DFT results

Compound & Space group & Case & Method & Remark & Total spin moment per cell [μ_B] & Largest local magnetic moment (spin contribution) [μ_B] \\
\hline
ordered In0.125Ga0.875As & #1 & neutral V_Ga (site 3 of 7), 32-atom supercell & DFT-PBEsol & doubtful & 0.307 & 0.051 \\